Calculated properties

At the ωB97X-D3(BJ) level, the gas-phase reaction MoCp2 + Si(OOH)(OSiH3)3 → MoH(OOSi(OSiH3)3)Cp2 (second reactant: a molecular model of a hydroperoxide; surface modeled: silica) shows a Mo partial charge in the first reactant (Hirshfeld scheme) of 0.36 e, a r(H-O) for the reacting bond of reactant 2 of 0.97 Å and a Mayer's bond order for the reacting hydrogen-oxygen bond in the second-listed reactant of 0.96. According to ωB97X-D3(BJ), the gas-phase oxidative addition of Si2H6 to MoI4 to form Mo(SiH3)2I4 has a Mo partial charge in the first reactant (Hirshfeld scheme) of 0.34 e, a Si–Si distance of the second reactant's reacting bond of 2.33 Å, a Si-Si Mayer bond order (reacting bond, second reactant) of 0.95 and a Hirshfeld partial charge on Si at the reaction site of the second reactant of 0.2 e. According to ωB97X-D3(BJ), the gas-phase oxidative addition Mo(EtCp)2 + HCl → MoH(EtCp)2Cl has a Mo partial charge in the first reactant (Hirshfeld scheme) of 0.36 e, a r(Cl-H) for the reacting bond of reactant 2 of 1.28 Å, a Mayer's bond order for the reacting chlorine-hydrogen bond in the second-listed reactant of 0.99 and a Hirshfeld partial charge on the Cl atom of the second reactant of -0.13 e.